DFT results

SrCaLa2Rh (P4/mmm) was studied in DFT-PBEsol, where its near-Fermi-level density of states (DOS, window half-width ≈ 0.2 eV) equals 1.024 states/eV per atom, its shear modulus (VRH average) equals 17.09 GPa, its E_VRH equals 44.09 GPa, its elastic modulus C11 equals 71.57 GPa, its elastic modulus C12 equals 23.48 GPa and its elastic modulus C13 equals 18.66 GPa. Within DFT-PBEsol, VCr3B2 (Fmm2, no. 42) (uniaxially strained by +0.8% along [001]) is found to have a volume of 9.4 Å^3/atom.